Computed values

r2SCAN predicts that ScNi5As (P4/mmm) (remark: metallic, and in good metals electrons carry most of the heat) has a B/G of 2.46, a longitudinal sound velocity of 5.76 km s⁻¹, a sound velocity vT (shear mode) of 2.96 km s⁻¹, an average elastic wave velocity vm of 3.32 km s⁻¹, a Debye characteristic temperature of 423 K and a theoretical minimum κL of 1.2 W m-1 K-1.
r²SCAN+U predicts that MgCoO2 (P21/m, #11) has a B/G of 1.72, a longitudinal sound velocity of 7.94 km s⁻¹, a sound velocity vT (shear mode) of 4.54 km s⁻¹, an average elastic wave velocity vm of 5.04 km s⁻¹, a Debye characteristic temperature of 709 K and a theoretical minimum κL of 2.1 W m-1 K-1.
r²SCAN+rVV10 gives C16H10O2S (P-1) a B/G of 2.45, a longitudinal sound velocity of 3.77 km s⁻¹, a sound velocity vT (shear mode) of 1.94 km s⁻¹, an average elastic wave velocity vm of 2.17 km s⁻¹, a Debye characteristic temperature of 297 K and a theoretical minimum κL of 0.90 W m-1 K-1.
r2SCAN gives HfPd5Si (P4/mmm) (remark: metallic, and in good metals electrons carry most of the heat) a B/G of 2.68, a longitudinal sound velocity of 5.01 km s⁻¹, a sound velocity vT (shear mode) of 2.50 km s⁻¹, an average elastic wave velocity vm of 2.80 km s⁻¹, a Debye characteristic temperature of 335 K and a theoretical minimum κL of 0.89 W m-1 K-1.
r2SCAN predicts that PdIn6Ga2O8 (Fm-3m) has a B/G of 2.38, a longitudinal sound velocity of 5.55 km s⁻¹, a sound velocity vT (shear mode) of 2.88 km s⁻¹, an average elastic wave velocity vm of 3.22 km s⁻¹, a Debye characteristic temperature of 391 K and a theoretical minimum κL of 1.0 W m-1 K-1.
r²SCAN+rVV10 gives Ba3Ag2 (I4/mmm, #139) (remark: metallic, and in good metals electrons carry most of the heat) a B/G of 2.10, a longitudinal sound velocity of 2.46 km s⁻¹, a sound velocity vT (shear mode) of 1.33 km s⁻¹, an average elastic wave velocity vm of 1.49 km s⁻¹, a Debye characteristic temperature of 131 K and a theoretical minimum κL of 0.25 W m-1 K-1.
r2SCAN gives Sc3Zn4Ga2 (C2/m, #12) (remark: metallic, and in good metals electrons carry most of the heat) a B/G of 1.35, a longitudinal sound velocity of 5.56 km s⁻¹, a sound velocity vT (shear mode) of 3.39 km s⁻¹, an average elastic wave velocity vm of 3.75 km s⁻¹, a Debye characteristic temperature of 432 K and a theoretical minimum κL of 1.0 W m-1 K-1.
r2SCAN gives YPb2 (Cmcm) (remark: metallic, and in good metals electrons carry most of the heat) a B/G of 1.82, a longitudinal sound velocity of 3.17 km s⁻¹, a sound velocity vT (shear mode) of 1.78 km s⁻¹, an average elastic wave velocity vm of 1.98 km s⁻¹, a Debye characteristic temperature of 193 K and a theoretical minimum κL of 0.40 W m-1 K-1.
r²SCAN+rVV10 predicts that ZnIn2Te4 (I-4) has a B/G of 1.79, a longitudinal sound velocity of 3.11 km s⁻¹, a sound velocity vT (shear mode) of 1.76 km s⁻¹, an average elastic wave velocity vm of 1.95 km s⁻¹, a Debye characteristic temperature of 181 K and a theoretical minimum κL of 0.36 W m-1 K-1.
r2SCAN predicts that SrLaGa (Pnma) (remark: metallic, and in good metals electrons carry most of the heat) has a B/G of 1.92, a longitudinal sound velocity of 3.24 km s⁻¹, a sound velocity vT (shear mode) of 1.80 km s⁻¹, an average elastic wave velocity vm of 2.00 km s⁻¹, a Debye characteristic temperature of 186 K and a theoretical minimum κL of 0.37 W m-1 K-1.
r2SCAN predicts that NaCaIrH6 (F-43m, #216) has a B/G of 1.45, a longitudinal sound velocity of 4.38 km s⁻¹, a sound velocity vT (shear mode) of 2.63 km s⁻¹, an average elastic wave velocity vm of 2.90 km s⁻¹, a Debye characteristic temperature of 398 K and a theoretical minimum κL of 1.1 W m-1 K-1.
r2SCAN gives Cr3SiB4 (Pmmm, #47) (remark: metallic, and in good metals electrons carry most of the heat) a B/G of 1.58, a longitudinal sound velocity of 9.45 km s⁻¹, a sound velocity vT (shear mode) of 5.54 km s⁻¹, an average elastic wave velocity vm of 6.14 km s⁻¹, a Debye characteristic temperature of 901 K and a theoretical minimum κL of 2.8 W m-1 K-1.
r²SCAN+rVV10 gives Y8Sn3Te4Se (R-3m, #166) (remark: metallic, and in good metals electrons carry most of the heat) a B/G of 1.61, a longitudinal sound velocity of 4.39 km s⁻¹, a sound velocity vT (shear mode) of 2.56 km s⁻¹, an average elastic wave velocity vm of 2.84 km s⁻¹, a Debye characteristic temperature of 275 K and a theoretical minimum κL of 0.56 W m-1 K-1.
r²SCAN+U gives Sr3Cr2TiO9 (C2) a B/G of 1.55, a longitudinal sound velocity of 7.99 km s⁻¹, a sound velocity vT (shear mode) of 4.70 km s⁻¹, an average elastic wave velocity vm of 5.21 km s⁻¹, a Debye characteristic temperature of 689 K and a theoretical minimum κL of 1.9 W m-1 K-1.
r2SCAN predicts that LiBF4 (P3121, #152) has a B/G of 1.72, a longitudinal sound velocity of 3.04 km s⁻¹, a sound velocity vT (shear mode) of 1.74 km s⁻¹, an average elastic wave velocity vm of 1.93 km s⁻¹, a Debye characteristic temperature of 250 K and a theoretical minimum κL of 0.68 W m-1 K-1.
r²SCAN+rVV10 gives ordered RbBr0.2Cl0.8 (C2/m, #12) a B/G of 2.12, a longitudinal sound velocity of 3.12 km s⁻¹, a sound velocity vT (shear mode) of 1.68 km s⁻¹, an average elastic wave velocity vm of 1.87 km s⁻¹, a Debye characteristic temperature of 169 K and a theoretical minimum κL of 0.33 W m-1 K-1.